Simulation summary

| formula | system | theory | shortest bond from adsorbate In to surface Pd [angstrom] |
|---|---|---|---|
| In(CH3)3/Pd(111) (clean surface) | coverage 0.95 per nm², reacted: split into InCH3 (on Pd) and 2 × CH3 (on Pd), 2 In-C bonds opened | vdW-DF2 | 2.67 |